FeIr₂Ni₄Ge (P4/mmm, No. 123), -0.5% equibiaxial strain in (100) / GGA-PBE / lattice constant c: 3.743 Å / density: 12.58 g/cm³ / mean distance to the nearest neighbour: 2.528 Å / shortest distance from Fe to its first shell of neighbours: 2.556 Å / longest distance from Fe to its first shell of neighbours: 2.579 Å / strain normal to the (100) plane: 0.379 %
ScInGa2O6 (P-3m1) / revTPSS (remark: doubtful: it includes the strain energy of another functional's geometry) / formation energy: -2.23 eV/atom